Computed values

According to r2SCAN, layered hexagonal phase of GaN with a boron cation fraction of 8.33%, constrained to stay flat (clamped to the wurtzite phase's (0001) plane at +2% biaxial strain, one quasi-random Ga44B4N48 cell) (remark: not checked against measurements) has a relative energy with respect to the wurtzite film of 409.6 meV per formula unit.